Calculated properties

According to DFT (r2SCAN), a neutral Cu vacancy in Cs2Cu4TiMoTe4Se4 (C2) (Cu-rich) has a formation energy of 1.24 eV.